Calculated properties

| Crystal | Method | Calculated Eg(bottom layer) [eV] | Calculated Eg(top layer) [eV] |
|---|---|---|---|
| MoTe₂/BiClTe vdW heterojunction | HSE06 with r²SCAN's spin-orbit shift | 1.54 | 1.37 |